Calculated properties

With HSE06, we obtain for AgSbO2 [#15] (using the NaSbO2 cell parameters) a calculated band gap of 2.09 eV.

Calculations on the magnesium zinc sulfide MgZnS2 [#160] with HSE06 yield a calculated smallest direct gap of 3.666 eV.